* Au2 F4 O2 Ru1 (C2/m, monoclinic): PBEsol (remark: doubtful) reflectivity R(λ = 589 nm) 40.88 %, real part of the complex refractive index at 589 nm 1.408, imaginary part of the refractive index at 589 nm 1.931
* Mn3 Nb1 Ti2 (P4/mmm, tetragonal), -2.25% strain applied along the [001] axis: r2SCAN reflectivity R(λ = 589 nm) 57.02 %, real part of the complex refractive index at 193 nm 0.745, imaginary part of the refractive index at 193 nm 2.699
* inverse perovskite Sr3GeO (Pnma, orthorhombic), pressurized to 6 GPa: SG4 reflectivity R(λ = 589 nm) 43.49 %, real part of the complex refractive index at 589 nm 3.736, real part of the complex refractive index at 193 nm 1.208, imaginary part of the refractive index at 193 nm 1.247
* La2Pt4InCd3 (P-4m2): TASK reflectivity R(λ = 589 nm) 59.55 %, real part of the complex refractive index at 589 nm 1.804, imaginary part of the refractive index at 589 nm 3.159, real part of the complex refractive index at 193 nm 1.063, imaginary part of the refractive index at 193 nm 1.609
* C2 O4 Pd1 (P21/c, monoclinic), constrained to the NiC2O4 lattice: PBEsol reflectivity R(λ = 589 nm) 11.23 %, real part of the complex refractive index at 589 nm 1.918, imaginary part of the refractive index at 589 nm 0.357, real part of the complex refractive index at 193 nm 1.618, imaginary part of the refractive index at 193 nm 1.033
* Al3 Cu1 Ru1 (I4mm, tetragonal): PBEsol reflectivity R(λ = 589 nm) 47.84 %, real part of the complex refractive index at 589 nm 3.228, imaginary part of the refractive index at 589 nm 2.623, imaginary part of the refractive index at 193 nm 2.559
* In1 Sb1 Se1 Te2 (R3m, rhombohedral), pressurized to 8 GPa: TASK reflectivity R(λ = 589 nm) 56.92 %, real part of the complex refractive index at 589 nm 4.359, imaginary part of the refractive index at 589 nm 3.429, real part of the complex refractive index at 193 nm 1.208, imaginary part of the refractive index at 193 nm 1.778
* corundum-type V2O3 (R-3c), -1% biaxial strain in the (11-20) plane: PBEsol (remark: doubtful) reflectivity R(λ = 589 nm) 50.73 %, real part of the complex refractive index at 589 nm 2.245, imaginary part of the refractive index at 589 nm 2.774, real part of the complex refractive index at 193 nm 2.327, imaginary part of the refractive index at 193 nm 1.063
* Se1 Te1 Zr1 (P63mc, hexagonal): r2SCAN+D3(BJ) reflectivity R(λ = 589 nm) 36.49 %, real part of the complex refractive index at 589 nm 2.240, imaginary part of the refractive index at 589 nm 1.900, real part of the complex refractive index at 193 nm 1.520, imaginary part of the refractive index at 193 nm 1.673
* Nb1 Ta1 Zr1 (P3m1, trigonal), -2.4% biaxial strain parallel to (0001): PBEsol reflectivity R(λ = 589 nm) 59.61 %, real part of the complex refractive index at 589 nm 2.306, imaginary part of the refractive index at 589 nm 3.451, real part of the complex refractive index at 193 nm 0.961, imaginary part of the refractive index at 193 nm 2.852
* Ni2In-type SrF2 (P63/mmc), at 3 GPa: HSE06+BSE reflectivity R(λ = 589 nm) 5.945 %, real part of the complex refractive index at 589 nm 1.645, real part of the complex refractive index at 193 nm 1.913, imaginary part of the refractive index at 193 nm 0.000 [observed: SrF2 (Fm-3m) at ambient pressure: refractive index = 1.44]
* Al1 Bi2 Fe1 O6 (P4/mmm, tetragonal): MS0 (remark: doubtful) reflectivity R(λ = 589 nm) 31.81 %, real part of the complex refractive index at 589 nm 3.513, imaginary part of the refractive index at 589 nm 0.489, real part of the complex refractive index at 193 nm 2.157, imaginary part of the refractive index at 193 nm 2.022
* HfTiP (P-62m), +0.5% uniaxial strain along [11-20]: r2SCAN reflectivity R(λ = 589 nm) 61.58 %, real part of the complex refractive index at 589 nm 3.052, imaginary part of the refractive index at 589 nm 3.919, real part of the complex refractive index at 193 nm 2.316, imaginary part of the refractive index at 193 nm 2.020
* Ag1 Br1 Mg2 O6 (R3, rhombohedral): SCAN reflectivity R(λ = 589 nm) 28.85 %, real part of the complex refractive index at 589 nm 2.566, imaginary part of the refractive index at 589 nm 1.307, real part of the complex refractive index at 193 nm 1.201, imaginary part of the refractive index at 193 nm 1.693
* Al4 Co5 (I4/mmm, tetragonal): PBEsol reflectivity R(λ = 589 nm) 59.52 %, real part of the complex refractive index at 589 nm 2.352, imaginary part of the refractive index at 589 nm 3.464, real part of the complex refractive index at 193 nm 1.199, imaginary part of the refractive index at 193 nm 2.402
* Al1 Mo5 W4 (P4/mmm, tetragonal): r2SCAN reflectivity R(λ = 589 nm) 62.22 %, real part of the complex refractive index at 193 nm 1.199
* B3 In1 N2 P2 (Pmm2, orthorhombic), -1.5% biaxial strain parallel to (010): r2SCAN+rVV10 reflectivity R(λ = 589 nm) 31.94 %, real part of the complex refractive index at 589 nm 3.115, imaginary part of the refractive index at 589 nm 1.173, real part of the complex refractive index at 193 nm 2.119, imaginary part of the refractive index at 193 nm 0.731
* Ir2 Si2 U1 (P4/nmm, tetragonal): LDA (remark: not the ground state) reflectivity R(λ = 589 nm) 56.90 %, real part of the complex refractive index at 589 nm 3.127, imaginary part of the refractive index at 589 nm 3.462, real part of the complex refractive index at 193 nm 2.214, imaginary part of the refractive index at 193 nm 2.017
* Pt4 Si3 Sr2 (I-4m2, tetragonal), -1% biaxial strain parallel to (100): PBEsol reflectivity R(λ = 589 nm) 50.53 %, real part of the complex refractive index at 589 nm 2.733, imaginary part of the refractive index at 589 nm 2.857, real part of the complex refractive index at 193 nm 1.524, imaginary part of the refractive index at 193 nm 1.547
* Mg6 Pt1 Rh2 (P-3m1, trigonal), +2% biaxial strain parallel to (0001): PBEsol reflectivity R(λ = 589 nm) 54.07 %, real part of the complex refractive index at 589 nm 2.459, imaginary part of the refractive index at 589 nm 3.074, imaginary part of the refractive index at 193 nm 1.502
* Au2 In3 P5 (P4/mmm, tetragonal): PBEsol reflectivity R(λ = 589 nm) 60.76 %, imaginary part of the refractive index at 589 nm 3.673, real part of the complex refractive index at 193 nm 0.917
* BaAl2SnO6 (P4/mmm): PBEsol reflectivity R(λ = 589 nm) 14.88 %, real part of the complex refractive index at 589 nm 2.029, imaginary part of the refractive index at 589 nm 0.600, real part of the complex refractive index at 193 nm 2.309, imaginary part of the refractive index at 193 nm 0.851
* Au1 Mn3 N1 (P-4m2, tetragonal), (110) in-plane biaxial strain of +3%, no out-of-plane cell relaxation: PBEsol reflectivity R(λ = 589 nm) 52.44 %, real part of the complex refractive index at 589 nm 3.444, imaginary part of the refractive index at 589 nm 3.035, real part of the complex refractive index at 193 nm 1.356, imaginary part of the refractive index at 193 nm 2.173
* Ag3 Ge1 S4 (Pmn21, orthorhombic), +2% strain applied along the [001] axis: MS2 reflectivity R(λ = 589 nm) 14.12 %, real part of the complex refractive index at 589 nm 2.184, imaginary part of the refractive index at 589 nm 0.183, real part of the complex refractive index at 193 nm 2.206, imaginary part of the refractive index at 193 nm 1.375
* AgCuCl6 (R-3): r2SCAN reflectivity R(λ = 589 nm) 52.23 %, real part of the complex refractive index at 589 nm 1.345, imaginary part of the refractive index at 589 nm 2.401, real part of the complex refractive index at 193 nm 1.768, imaginary part of the refractive index at 193 nm 0.164
* Cr2 Mo1 N4 Ti1 (Pmm2, orthorhombic), pressurized to 4.5 GPa: PBEsol reflectivity R(λ = 589 nm) 59.59 %, real part of the complex refractive index at 589 nm 2.944, imaginary part of the refractive index at 589 nm 3.686, real part of the complex refractive index at 193 nm 2.304, imaginary part of the refractive index at 193 nm 2.003
* ZrPtGe2 (P4/nmm): r2SCAN reflectivity R(λ = 589 nm) 63.19 %, real part of the complex refractive index at 589 nm 3.171, imaginary part of the refractive index at 589 nm 4.130, real part of the complex refractive index at 193 nm 1.596, imaginary part of the refractive index at 193 nm 2.156
* BaLuCuNiO5 (P4mm): MVS reflectivity R(λ = 589 nm) 46.67 %, real part of the complex refractive index at 589 nm 1.329, imaginary part of the refractive index at 589 nm 2.132, real part of the complex refractive index at 193 nm 1.952, imaginary part of the refractive index at 193 nm 0.497
* Au5Sn (R32), +1.5% shear strain between [0001] and [1-100]: PBEsol reflectivity R(λ = 589 nm) 69.19 %, real part of the complex refractive index at 589 nm 1.784, imaginary part of the refractive index at 589 nm 3.925, real part of the complex refractive index at 193 nm 1.588, imaginary part of the refractive index at 193 nm 1.745
* Ga1 In2 S1 Te2 (P4mm, tetragonal), pressurized to 4 GPa: rev-vdW-DF2 reflectivity R(λ = 589 nm) 41.32 %, real part of the complex refractive index at 589 nm 3.251, imaginary part of the refractive index at 589 nm 2.022, real part of the complex refractive index at 193 nm 0.903, imaginary part of the refractive index at 193 nm 2.186
* Ag4 Pt5 (I4/mmm, tetragonal): PBEsol reflectivity R(λ = 589 nm) 67.60 %, real part of the complex refractive index at 589 nm 2.035, imaginary part of the refractive index at 589 nm 3.989, real part of the complex refractive index at 193 nm 1.416, imaginary part of the refractive index at 193 nm 1.532
* B2 NiTi (Pm-3m, cubic): vdW-DF-cx reflectivity R(λ = 589 nm) 37.15 %, real part of the complex refractive index at 589 nm 3.388, imaginary part of the refractive index at 589 nm 1.520, real part of the complex refractive index at 193 nm 1.119, imaginary part of the refractive index at 193 nm 1.881